Calculated properties

1. baddeleyite-type HfO$_{2}$, W$_{\mathrm{Hf}}$-Si$_{\mathrm{Hf}}$ associate, charge -1, spin 1/2, about C1 symmetry, nucleus: O with 1 W at 2.06 Å and 2 Hf at 2.09 to 2.14 Å, 2.06 Å from the atom with the most spin: r²SCAN on HSE06 geometries (remark: may be spin-contaminated) ¹⁷O C$_{Q}$ -2.10 MHz, Voronoi atomic spin population ρ 0.021 electrons
2. amorphous SiO$_{2}$ surface with an F coverage of 4.1 nm⁻², ligand transfer F* + Si(CH3)3(NMe2) → NMe2* + SiF(CH3)3, which hands NMe2 to a top Si atom (originally bonded to 3 O and 1 F), A = 1.45 nm² per surface cell: HSE06-D3(BJ)//r²SCAN+rVV10 (remark: r2SCAN+rVV10 missed its lab check on barriers; a higher saddle may lie on the way; one patch of a glass that a learned potential made; the surface is metastable, as it has a lower form) ΔE‡ relative to the adsorbed state 1.24 eV, transition-state energy relative to the separated reactants 0.62 eV, E$_{TS}$ − E$_{products}$(ads) 1.18 eV, overall activation barrier including product desorption (maximum energy increase from any state to a subsequent one) 1.24 eV